Computed values

Formula; Case; Theory; Remark; Result
amorphous Al2O3 with 7.2×10¹⁴ OH/cm²; "reaction O-[C10H23Si]* + MoO2Cl2 → O-MoOCl2(O[C10H23Si])* at a full inhibitor layer of (dimethylamino)dimethyl(octyl)silane (bound by SiMe2(nOct)(NMe2) + H* → SiC10H23* + C2H7N; 2.7 per nm²), 1.11 nm² periodic slab model"; r²SCAN+rVV10; "not checked against measurements; an unconfirmed saddle; one patch of a glass that a learned potential made; the slab has a lower form"; "ΔE‡ relative to the separated reactants 0.65 eV; Ea from the adsorbed state 1.28 eV"
HfO2 (amorphous, 6.7 surface F per nm²); "reaction Ru(tmm)(CO)3 → Ru(tmm)(CO)2* + CO (Ru(tmm)(CO)3 = tricarbonyl(trimethylenemethane)ruthenium) at a full inhibitor layer of butanethiol (bound by BuSH + F* → C4H9S* + HF; 4.2 per nm²), less one molecule per cell,, 1.19 nm² periodic slab model"; HSE06-D3(BJ)//r²SCAN+rVV10; "not checked against measurements; one patch of a glass that a learned potential made; the slab has a lower form"; "ΔE‡ relative to the separated reactants 1.11 eV; Ea from the adsorbed state 1.88 eV; ΔETS, inhibited minus uninhibited surface, each at its best site 0.33 eV; ΔEr for forming the adsorbed products from the non-interacting reactants 0.92 eV; reaction energy from the separated reactants to the separated products 0.94 eV"
clean (0001) facet of Ru; "reaction HfCl4 → HfCl3* + Cl* at a full inhibitor layer of 1-octanethiol (bound by OctSH → C8H17S* + ½ H2; 5.7 per nm²), 1.57 nm² periodic slab model"; r²SCAN+rVV10; "not checked against measurements; the top may be a constrained point on the way into the layer"; "ΔE‡ relative to the separated reactants 2.79 eV; ΔETS, inhibited minus uninhibited surface, each at its best site 5.61 eV"
clean (100) surface of TiN; "reaction [C4H10Si]H* + MoO2Cl2 → [C4H10Si]MoO2Cl* + HCl at a full inhibitor layer of butylsilane (bound by SiH3(nBu) → SiC4H11* + ½ H2; 5.6 per nm²), 1.78 nm² periodic slab model"; optB88-vdW//r²SCAN+rVV10; "not checked against measurements; the reference layer relaxed to a lower form; the top may be a constrained point on the way into the layer"; ΔE‡ relative to the separated reactants 2.70 eV